DFT results

At the PBE0-D3(BJ)//ωB97X-D3(BJ) level, the gas-phase dissociative ionization e⁻ + W(C2Me2)(CO)5 → W(CO)5⁺ + MeC≡CMe + 2 e⁻ (C2Me2: 2-butyne) (remark: not checked against measurements) shows a thermochemical threshold at 0 K of 9.72 eV.
According to LDA, Hf0.75Zr0.25O2:Ga (Pca2₁, 12.5% cation-site substitution, 3.12% of O sites vacant for charge balance) (zero pressure, single Hf21Zr7Ga4O62 SQS realization, uniform (no nucleation or domain walls) switching via Pbcm with through-plane O displacement past the cations) (remark: not checked against measurements; includes an atom's hop to another site) has an activation barrier for ferroelectric switching of 145.6 meV per formula unit, an energy difference between the reversed and initial states at fixed dopant positions of 18.2 meV per formula unit and a spontaneous polarization P_s (half the switched charge along c) of 75.8 μC cm⁻².
According to TASK on r2SCAN geometries, GaAlAs2 (P-4m2) containing 1.4×10²¹ Zn atoms/cm³ in place of 12.5% of the Al atoms (ordered alloy, periodically repeated neutral dopants, lattice constants fixed at the undoped r2SCAN values, no SOC) (remark: the same calculation in HSE06 missed its lab check) has a calculated dopant-induced band-gap change ΔE_g between host-derived band edges of -0.092 eV.
According to r2SCAN+rVV10 on rev-vdW-DF2 geometries, an ordered monolayer of the carboxylic acid C5H10O2 (R-COOH → RCOO* + ½ H2, R = butyl) on clean tantalum (110) surface (packing density 3.72 molecules/nm², 2 per supercell) (remark: this kind of calculation missed its lab check; such changes were mostly too negative; a carboxylate has bent over, and binds through its carbon too) has a coating-induced work function change of -1.52 eV.
At the PBEsol on HSE06 geometries level, the Ti-Lu pair (Ti_Hf–Lu_Hf) in m-HfO2 (charge +2, spin 3/2, about C1 symmetry, nucleus: Ti with 7 O at 1.83 to 2.21 Å, part of the defect, 2.12 Å from the atom with the most spin) (remark: not checked against measurements) shows a ⁴⁷Ti quadrupolar coupling constant of -31.6 MHz.
At the r2SCAN+rVV10//rev-vdW-DF2 level, the reaction Mo((CH3)3CN)2(N(CH3)2)2(g) + NH3(g) → MoN(s) + 2 CH3C(CH2)CH3(g) + 4 HCN(g) + 13/2 H2(g) (remark: this method missed its lab check, putting depositions too far uphill) shows a ΔE_elec of reaction of 9.57 eV, a reaction Gibbs energy at 200 °C with all gaseous species at partial pressures of 1 bar of 0.82 eV, a reaction Gibbs energy at 300 °C with all gaseous species at partial pressures of 1 bar of -0.63 eV and a reaction Gibbs energy at 400 °C with all gaseous species at partial pressures of 1 bar of -2.10 eV.
At the PBE0-D3(BJ)/SMD//B3LYP-D4 level, the aqueous cleavage of the Sn-O bond of Sn(OH)3-OSn(OH)2CH3 (a cluster model of a tin-oxo resist) by F⁻ (3 further explicit waters, etchant at 1 mol/L, a path on which the metal first binds the new group) (remark: this method missed its lab check; includes the metal's uptake of water; the metal may hold too few waters; forms with a further bridge, which can be much lower, were left out) shows a ΔG of the reactant complex vs. separated reactants (25 °C) of -35.9 kJ mol⁻¹, a Gibbs energy at 25 °C of the second transition state, where the tin–oxygen bond breaks, referenced to infinitely separated reactants of -14.9 kJ mol⁻¹ and a Gibbs free energy of the product complex relative to the separated reactants at 25 °C of -34.7 kJ mol⁻¹.
According to HSE06 on r2SCAN geometries, an H atom (neighbours Ga at 1.66 Å (which has 3 O), Ga at 1.84 Å (4 O); nearest O at 2.69 and 2.72 Å) at an O vacancy holding one H (charge 0; as H on metal; the missing O was bonded to 1 In and 2 Ga; nearest metals Ga at 1.7 Å, Ga at 2.1 Å, In at 3.0 Å, Ga at 3.2 Å and Ga at 3.3 Å) in amorphous indium gallium zinc oxide with an atomic ratio of In:Ga:Zn = 1:4:1 (remark: not checked against measurements; a learned potential made the glass; it may ionize in a larger cell; this form is never the stable one in HSE06) has an isotropic ¹H HFCC of 7.4 MHz, a principal hyperfine parameter A_ii of ¹H (smallest in magnitude) of 5.3 MHz, a ¹H A-tensor principal value (middle by absolute value) of 5.8 MHz and a largest-magnitude principal value of the ¹H hyperfine tensor of 11.2 MHz.
According to vdW-DF2, SiHCl3 on the bare titanium (0001) surface (molecular adsorption, coverage 0.84 nm⁻²) (remark: the same calculation in r2SCAN+rVV10 missed its lab check; at best metastable, as a reacted form is lower in r2SCAN+rVV10) has an electronic adsorption energy ΔE_ads, exothermic negative of -0.31 eV.
According to PBEsol, a free-standing 2.94 nm thick (100) film of Ni in Fm-3m (17 atomic layers) has a maximum magnetic moment per atomic site of 0.72 μ_B, a minimum atomic magnetic moment m_min (negative when opposite to the largest moment) of 0.61 μ_B and a summed site magnetic moments Σm_i per 17-atom cell of 10.80 μ_B.
According to HSE06 on r2SCAN+rVV10 geometries, an isolated slab with 2 metal-atom layers built from bulk P42/nmc ZrO2 in the (001) orientation (indices for (a, b, c) = (3.6, 3.6, 5.2) Å, 2 H2O(ads) per 26 Å² on each side) (remark: not checked against measurements; it may have no barrier to the lower form; sensitive to the arrangement of H; only metastable; the k-mesh can miss a band edge) has a higher of the two faces' vacuum levels minus the valence band edge energy of 6.59 eV, an ionisation energy I measured to the lower of the slab's two vacuum levels of 5.94 eV, an electron affinity χ on the side with the higher vacuum level of 1.37 eV and an electron affinity χ at the face with the lower vacuum level of 0.72 eV.
According to r2SCAN+rVV10, layered hexagonal (held flat) Al0.67Sc0.33N with C on 4.17% of the anion sites and O on 4.17% of the anion sites (zero stress, one Al32Sc16C2N44O2 special quasirandom structure (SQS)) (remark: the same calculation in HSE06 missed its lab check) has a calculated band gap E_g (counting any defect levels) of 1.50 eV.
According to r2SCAN on r2SCAN+rVV10 geometries, intact adsorbed pyridine on Cu2O(111) (clean surface) (adsorbate coverage of 0.81 per nm²) (remark: another termination may be more stable; the surface is metastable, as it has a lower form; includes a rearrangement of the slab) has an E_vac(with adsorbate) − E_vac(without adsorbate) of -1.42 eV.
According to ωB97M-V/SMD//B3LYP-D4, the intermediate in the aqueous cleavage of the In-As bond of In(OH)2(H2O)-AsH2 (a cluster model of InAs) by acid hydrolysis with H3O⁺ (1 further explicit water, etchant at 1 mol/L, hydrolysis; at this point: with the bond whole and no new group other than water on the metal) has a WBI of the In–As bond to the leaving group of 0.62, an IAO-derived charge of the indium center of 1.49 e and an intrinsic atomic orbital (IAO) charge of the departing arsenic of 0.34 e.
At the ωB97X-D3(BJ) level, the transition state of the gas-phase reaction Al(CH3CH(CH3)O)(CH3)2 + SiF(OSiH3)3 → Al(CH3CH(CH3)O)(CH3)F + Si(CH3)(OSiH3)3 (singlet path; second reactant: a molecular model of a fluoride; surface modeled: silica) shows a breaking aluminum–carbon bond distance of 2.05 Å, a MBO(Al–C) for the breaking bond of 0.65, a breaking silicon–fluorine bond distance of 1.75 Å, a MBO(Si–F) for the breaking bond of 0.64, a forming Al–F bond length of 1.85 Å and a MBO of the forming Al–F bond of 0.50.
At the r2SCAN on r2SCAN+rVV10 geometries level, a C atom (bonded to H, 2 C and Co; one of 5 alike) of intact adsorbed CoCp(CO)2 on GaAs(110) (clean surface) (adsorbate coverage of 0.74 per nm²) shows a net Bader charge of the carbon atom in the ground state of -0.09 e and a highest minus lowest initial-state C 1s core-level shift (CLS) among like atoms of 0.32 eV.
According to RPBE, diffusion of the pair of substitutional S and a vacancy on Co sites along the coincidence interface of Si-terminated CoSi2(111) with Ta-terminated WC-type TaN(0001) (7:12 lattice match, 10.9° rotation, strains of -2.2% and -2.2% in TaN) (remark: the same calculation in r2SCAN missed its lab check; an idealized interface; the defect's lowest form includes an antisite, and might come apart; a path might leave an antisite behind; a lower path may exist) has an E_m along [-101] of 3.15 eV, an E_m along [1-21] of 3.15 eV, a minimum migration barrier over directions, relative to the bulk value of 1.05 eV and a migration barrier in the easiest direction minus the bulk's, plus the segregation energy of -0.20 eV.
At the r²SCAN level, an O vacancy near the SiO2/4H-SiC interface on the polar basal-plane faces (2.6 Å into the amorphous SiO2 from interface 2, the C face, (000-1), of 4H-SiC against SiO2, total charge 0, reaction: Si-Si + H2O → Si-OH + H-Si) (remark: one path at one site in one model; the reactants have a lower arrangement; not checked against measurements) shows an energy of reaction (final minus initial state) of -2.03 eV.
At the DD-PBE0 on HSE06 geometries level, C on N's site next to Ti on Al's site in wurtzite AlN in P63mc (charge +1, spin 1/2, about C3v symmetry, nucleus: Ti with 3 N at 1.92 Å and 1 C at 1.97 Å, part of the defect, 1.97 Å from the atom with the most spin) (remark: transition-metal guests' couplings missed their lab check; the orbital term is left out, and may be large) shows a dipolar hyperfine constant T for ⁴⁷Ti (A∥ = a_iso + 2T) of -7.92 MHz.
According to r2SCAN ΔSCF, the Na-Cl pair (Na_Cd–Cl_Te) in zinc blende CdTe in F-43m (charge 0, atom: Te with 3 Cd at 2.79 to 2.81 Å and 1 Na at 3.04 Å, 3.0 Å from the defect) (remark: such values missed their lab check, which had only other elements) has a Te 3d core-level shift relative to the perfect crystal of -0.37 eV, an initial-state term of ΔE_B(Te 3d) (defective minus perfect crystal) of -0.45 eV and a final-state relaxation contribution to the Te 3d BE shift from the perfect-lattice value of 0.08 eV.
According to r2SCAN ΔSCF on r2SCAN+rVV10 geometries, a surface O atom (bonded to Si, and to Ga of the adsorbate; level with the adsorbate-free surface's top heavy atom) beside the adsorbed product of the step O-H* + GaMe3 → O-GaMe2* + CH4 on Si(100)-(2×1), with one OH and one H on each dimer, and every OH on the same side of the row (coverage 0.85 per nm²) (remark: its lab check passed, but had no case like this; the surface is metastable, as it has a lower form; the product may have lower forms) has an E_B(O 1s) (adsorbate-free surface E_vac = 0, calibrated to one experimental line) of 534.62 eV.
According to RPBE, a dangling bond on an As atom back-bonded to one As, one Ga and one In, near the interface between Al2O3 and In0.5Ga0.5As(001) terminated by As (1.4 Å into the In0.5Ga0.5As from interface 2, the lower As-terminated (001) face of In0.5Ga0.5As against Al2O3, total charge 0, reaction: among the atoms of As• + H2S, a step that forms As-S) (remark: one path at one site in one model; not checked against measurements) has an E_FS relative to neutral DB + H2S(g) of 0.54 eV.
According to optB88-vdW//rev-vdW-DF2, loss of one Cl atom from adsorbed AlCl2 to the surface, forming AlCl* and Cl*, on Al-terminated NiAl(100) (remark: the same calculation in rev-vdW-DF2 missed its lab check) has an activation barrier relative to the adsorbed reactant of 0.12 eV.
At the DD-PBE0 on HSE06 geometries level, a Fe substitutional on Hf in hafnon (HfSiO4) (charge -1, spin 5/2, about D2d symmetry, nucleus: Hf with 8 O at 2.06 to 2.28 Å, 3.56 Å from the atom with the most spin, mean of 4 alike) shows an integrated spin magnetization in the atom's Voronoi volume of 0.002 electrons.
According to r2SCAN on HSE06 geometries, a Cd substitutional on Al in sapphire (Al2O3) (charge 0, spin 1/2, about C1 symmetry, nucleus: O with 3 Al at 1.81 to 1.93 Å and 1 Cd at 2.06 Å, 2.99 Å from the atom with the most spin) (remark: in a test radical the isotropic part was over 25% off the all-electron value) has a ¹⁷O Fermi contact term of -5.71 MHz and a uniaxial hyperfine constant b of the oxygen-17 nucleus (A∥ = a + 2b) of -9.81 MHz.
At the HSE06 level, the Ti-C pair (Ti_Hf–C_O) in HfZrO4 in Pc (polar orthorhombic phase, Hf and Zr in alternate (001) planes, charge +1, spin 1/2, on the O site with 2 Hf and 1 Zr at a mean 2.11 Å, about C1 symmetry, nucleus: Ti with 6 O at 1.96 to 2.33 Å and 1 C at 2.02 Å, part of the defect, 2.02 Å from the atom with the most spin) (remark: transition-metal guests' couplings missed their lab check; this charge is never the stable one; the orbital term is left out, and may be large) shows a dipolar hyperfine constant T for ⁴⁷Ti (A∥ = a_iso + 2T) of 0.45 MHz.
At the r2SCAN with semicore states level, an In atom (bonded to 6 O at 2.17 to 2.45 Å) in amorphous In-Zn oxide (In:Zn = 1:1) (defect-free, quenched sample 5) (remark: such values missed their lab check, which had only other elements; a learned potential made the glass) shows an indium-115 quadrupolar coupling C_Q of -131 MHz.
At the r²SCAN level, Be on Ga's site next to Ti on Ga's site in beta-Ga2O3 in C2/m (in its lowest form at each charge) (remark: not checked against measurements) shows a relaxation volume in charge state +1 with the Fermi level at the valence band maximum of -5.9 Å³ and a relaxation volume (charge state +1, electron reservoir at the CBM) of 1.3 Å³.
At the r2SCAN+rVV10//rev-vdW-DF2 level, the reaction Ni(tmeda)Cl* → NiCl* + tmeda* on Al-terminated Ni2Al3(10-11) (tmeda: tetramethylethylenediamine) (remark: the same calculation in rev-vdW-DF2 missed its lab check; the saddle is mainly another motion than the bond's breaking) shows an activation barrier relative to the adsorbed reactant of 0.73 eV.
At the r²SCAN level, an In atom (neighbours O at 2.06, 2.09, 2.18, 2.20 and 2.23 Å; nearest metal Zn at 2.95 Å; 6.76 Å from the defect) at an O vacancy with one H 3.1 Å away (charge 0; as H on metal; the missing O was bonded to 1 In, 1 Ga and 1 Zn; the metals nearest to the vacant site are In at 1.7 Å, Zn at 2.2 Å, Zn at 3.2 Å, In at 3.4 Å and Ga at 3.4 Å) in low-density amorphous InGaZnO4 (4.75 g/cm³) (remark: not checked against measurements; a learned potential made the glass; this method's Ga and In couplings were 30 to 70% too small in two measured radicals; the isotropic part lacks core polarization; this form is never the stable one in HSE06) shows a ¹¹⁵In isotropic hyperfine coupling constant of 33.8 MHz, a ¹¹⁵In HFCC (smallest-magnitude principal component) of 33.6 MHz, a ¹¹⁵In hyperfine interaction along the principal axis of second-strongest coupling of 33.6 MHz and a principal value of A(¹¹⁵In) with the largest magnitude of 34.0 MHz.
At the r²SCAN level, the H interstitial in zinc blende ZnSe in F-43m (total spin moment of 1 μB in the 0 charge state and 0 μB in the -1 charge state) (remark: one charge is never the lowest (negative U); one vibration describes it poorly; such values missed their lab check) shows an effective phonon frequency ħΩ for charge state 0 in the 0/-1 configuration coordinate diagram of 12 meV, a Huang–Rhys factor in charge state -1, starting from the geometry of charge state 0 of 51 and an effective phonon frequency ħΩ for charge state -1 in the 0/-1 configuration coordinate diagram of 19 meV.
At the DD-r2SCAN level, a Co substitutional on Ti in rutile TiO2 (total spin moment of 3 μB in the +2 charge state and 2 μB in the +1 charge state) (remark: the same atoms are lower as another defect; one charge is never the lowest (negative U); depends on the cell's size; such values missed their lab check) shows a photon energy of vertical emission on electron capture at charge +2, if radiative of 1.74 eV.